Computed values

We ran r2SCAN meta-GGA on InGaAlSb3 (P3m1) and found that its ΔH_f is -0.22 eV/atom.
We ran r2SCAN meta-GGA on Nb1 S5 Ta1 (P2/m) and found that its ΔH_f is -0.77 eV/atom.
When ScPb2TaO6 (Pmm2) is calculated with GGA-PBE (remark: doubtful: it includes the strain energy of another functional's geometry), the ΔH_f is -2.34 eV/atom.
When Cr1 N1 Si1 W1 (Pmm2) is calculated with DFT-LDA, the ΔH_f is -0.39 eV/atom.
We ran SevenNet-l3i5 (machine-learned potential) on Co1 Ge2 Pd1 Si2 (R-3m) and found that its ΔH_f is -0.28 eV/atom.
We ran DFT-LDA on tin monoxide (Pmn21) (remark: doubtful: it includes the strain energy of another functional's geometry) and found that its ΔH_f is -1.47 eV/atom. Experiment gives SnO (P4/nmm) a formation enthalpy of -68.4 kcal/mol (single crystal, 298 K).
We ran GGA-PBE on Hf1 O6 Sn1 Zr1 (P3m1) and found that its ΔH_f is -2.71 eV/atom.
We ran PET-OMat-S (machine-learned potential) on Hf2 N4 Ti1 V1 (Cmmm) and found that its ΔH_f is -1.58 eV/atom.
We ran DFT-LDA on Al1 O6 Sc2 Y1 (P-6m2) (remark: doubtful: it includes the strain energy of another functional's geometry) and found that its ΔH_f is -3.56 eV/atom.
When Ba2 O7 Ta2 (Fd-3m) is calculated with GGA-PBEsol (remark: doubtful: it includes the strain energy of another functional's geometry), the ΔH_f is -2.91 eV/atom.
When LuNi2Ge2 (I4/mmm) is calculated with WC (remark: doubtful: it includes the strain energy of another functional's geometry), the ΔH_f is -0.72 eV/atom.
When Al8 S2 Se3 Te3 (Pm) is calculated with r2SCAN+D3(BJ), the ΔH_f is -0.68 eV/atom.
When Bi2 S3 Sb2 Te3 (Cm) is calculated with PBE+D3(BJ), the ΔH_f is -0.27 eV/atom.
When Nb1 Pt1 S2 Se2 (P3m1) is calculated with rev-vdW-DF2, the ΔH_f is -0.69 eV/atom.
We ran DFT-LDA on Ca1 O6 Sn2 Sr1 (P4/mmm) (remark: doubtful: it includes the strain energy of another functional's geometry) and found that its ΔH_f is -2.54 eV/atom.
We ran r2SCAN+rVV10 on Ag1 W6 (Fmmm) (remark: doubtful: it includes the strain energy of another functional's geometry) and found that its ΔH_f is 0.21 eV/atom.